compound	theory	remark	binding energy of the free neutral atom to the sheet (positive if bound) [eV]
adsorbed nickel atom on freestanding single-layer MoS2 (2H phase) under a biaxial tensile strain of 4%	HSE06	not checked against measurements	2.04
interstitial Cl inside the layer in free-standing monolayer ZrNCl (β)	r2SCAN+rVV10	the same atoms are lower as another defect; not checked against measurements	-3.19
free-standing TiS3 monolayer with an Ti adatom	HSE06	depends on the cell's size; the same atoms are lower as another defect; not checked against measurements	4.60
free-standing MoSi2N4 monolayer with an Au adatom	rev-vdW-DF2	not checked against measurements	0.43